Within r2SCAN, a Ga atom (bonded to 4 O; 2.99 Å from the defect) at an O vacancy holding two H (charge +2; as one H on metal and a hydroxyl; the missing O was bonded to 2 In, 1 Ga and 1 Zn; nearest metals In at 2.0 Å, Zn at 2.1 Å, Ga at 2.3 Å, In at 2.8 Å and Zn at 3.2 Å) in amorphous InGaZnO4 (remark: such values missed their lab check; a learned potential made the glass) is found to have a ⁷¹Ga NMR quadrupolar coupling parameter C_Q of 20.4 MHz and an asymmetry parameter of the nuclear quadrupole interaction of 0.46.
Within LAK on r²SCAN geometries, a Ga atom (bonded to 5 O; 3.91 Å from the defect) at an O vacancy holding one H (charge +1; as H on metal; the missing O was bonded to 4 In; nearest metals In at 2.0 Å, In at 2.3 Å, In at 2.5 Å, In at 2.7 Å and In at 3.6 Å) in a-In–Ga–Zn–O with cation ratio In:Ga:Zn = 2:1:1 (remark: such values missed their lab check; a learned potential made the glass) is found to have a ⁷¹Ga NMR quadrupolar coupling parameter C_Q of 9.8 MHz.